{"compound": "orthorhombic SrMg2O3", "space_group": "Immm, orthorhombic", "method": "GGA-PBEsol", "formation energy [eV per atom]": -2.7}
{"compound": "ZnCu2GeSe4", "space_group": "I-4", "method": "SOGGA", "remark": "doubtful: it includes the strain energy of another functional's geometry", "formation energy [eV per atom]": -0.3}
{"compound": "Re5Ga", "space_group": "Cmmm", "method": "TM", "remark": "doubtful: it includes the strain energy of another functional's geometry", "formation energy [eV per atom]": 0.1}
{"compound": "BaSrAu2S2Cl2", "space_group": "P4mm", "method": "r2SCAN meta-GGA", "formation energy [eV per atom]": -1.5}
{"compound": "rhombohedral CaNiSi2", "space_group": "R-3m, rhombohedral", "method": "HSE06 hybrid DFT", "formation energy [eV per atom]": -0.6}
{"compound": "rhombohedral As2S2Se", "space_group": "R-3m, rhombohedral", "method": "r2SCAN meta-GGA", "remark": "doubtful: it includes the strain energy of another functional's geometry", "formation energy [eV per atom]": 0.0}
{"compound": "tetragonal LaAgIn4Ga2", "space_group": "P4/mmm, tetragonal", "method": "r2SCAN meta-GGA", "formation energy [eV per atom]": -0.3}
{"compound": "orthorhombic Al2GaP3", "space_group": "Immm, orthorhombic", "method": "HSE06 hybrid DFT", "remark": "doubtful: it includes the strain energy of another functional's geometry", "formation energy [eV per atom]": -0.2}
{"compound": "MoP2", "space_group": "Cmc21", "method": "RPA@r²SCAN", "formation energy [eV per atom]": -0.6}
{"compound": "rutile TaO2", "method": "SevenNet-l3i5 (machine-learned potential)", "formation energy [eV per atom]": -2.6}
{"compound": "Sc2SbSe", "space_group": "R-3m", "method": "GGA-PBEsol", "formation energy [eV per atom]": -1.3}
{"compound": "PdPbS2Te", "space_group": "C2/m", "method": "vdW-DF-C09", "remark": "doubtful: it includes the strain energy of another functional's geometry", "formation energy [eV per atom]": -0.4}
{"compound": "monoclinic KTi2PbO6", "space_group": "C2/c, monoclinic", "method": "MACE-MPA-0 (machine-learned potential)", "formation energy [eV per atom]": -2.5}
{"compound": "tetragonal NpCuPO", "space_group": "P4/nmm, tetragonal", "method": "GGA-PBEsol", "formation energy [eV per atom]": -1.5}
{"compound": "orthorhombic Hf2TaGe6", "space_group": "C222, orthorhombic", "method": "AM05", "remark": "doubtful: it includes the strain energy of another functional's geometry", "formation energy [eV per atom]": -0.5}
{"compound": "rhombohedral Ti3MoC3N", "space_group": "R3m, rhombohedral", "method": "GGA-PBEsol", "formation energy [eV per atom]": -1.0}